First-principles data

compound & space group & functional & result \\
\hline
CoSn4Bi & C2/c & DFT-r2SCAN & magnitude of C_Q(Bi) 324 MHz; highest nuclear quadrupole resonance frequency of bismuth 53.4 MHz \\
C6H8NNaO5 & Ima2 & r²SCAN+rVV10 & magnitude of C_Q(N) 1.24 MHz; highest nuclear quadrupole resonance frequency of nitrogen 1.10 MHz \\
HfNbZn2 & P4/mmm, No. 123 & DFT-r2SCAN & magnitude of C_Q(Nb) 41.4 MHz; highest nuclear quadrupole resonance frequency of niobium 6.90 MHz; principal component of the electric field gradient at the zinc site -4.15 ×10²¹ V/m²; quadrupole asymmetry parameter for zinc 0.35; magnitude of C_Q(Zn) 12.2 MHz; highest nuclear quadrupole resonance frequency of zinc 3.59 MHz \\
Sr3Th3PuN8 & R-3m, No. 166 & DFT-r2SCAN & magnitude of C_Q(Th) 4205 MHz; highest nuclear quadrupole resonance frequency of thorium 1216 MHz \\